Computed values

Compound	Functional	Remark	Energy of formation from CH4(g), H2O(g) and H2(g) [eV]
CH3C(CH2)C(CH2)(CH3)O on Ru(10-11)	rev-vdW-DF2	this method missed its lab check	3.50